First-principles data

compound; system; functional; remark; result
the gas-phase oxidative addition Ir(CH2CHCH2)(CO)2 + HI → IrH(CH2CHCH2)I(CO)2; -; ωB97X-D3(BJ); -; "Hirshfeld charge on the Ir in the first reactant 0.00 e; I-H distance (reacting bond in the second reactant) 1.61 Å; I-H Mayer bond order (reacting bond in the second reactant) 0.99; Hirshfeld charge on the I in the second reactant -0.06 e"
elementary step Ni(CO)4* → Ni(CO)3* + CO* over the Ni/Si termination of NiSi(111) after deposition of 7.8 Ni atoms per nm²; supercell area of 1.16 nm²; rev-vdW-DF2; "this method missed its lab check on clean surfaces' barriers; an adsorbed state may be short-lived; it may split as it lands; the saddle is mainly another motion than the bond's breaking"; activation barrier from the adsorbed reactant 0.05 eV
α-CaF2; Na(Ca)–H(i) pair, charge state 0, C_2v symmetry; DFT (r2SCAN); -; "mean distance from H to 2 F neighbours (for the defect's H) 1.132 Å; distance H···F (to the nearest acceptor that the defect's H faces) 1.132 Å; bond length Na-H (at the defect) 2.171 Å; net spin moment 0 μB"
amorphous In-Zn-O with In:Zn = 1:2; "Zn atom (with a share of the trapped electrons; neighbours O at 1.97, 1.97 and 2.22 Å; nearest metal Zn at 2.36 Å; 2.2 Å from the defect) at interstitial H (charge -1; as a hydroxyl; nearest metals Zn at 2.2 Å, Zn at 2.5 Å, Zn at 2.6 Å, In at 2.8 Å and In at 2.9 Å)"; DFT (r2SCAN); "such values missed their lab check; a learned potential made the glass; it may ionize in a larger cell; metals trap two of the electrons, and in HSE06 such forms are almost never as stable as charge +1"; "quadrupole coupling C_Q of ⁶⁷Zn 19.9 MHz; field-gradient asymmetry η 0.64"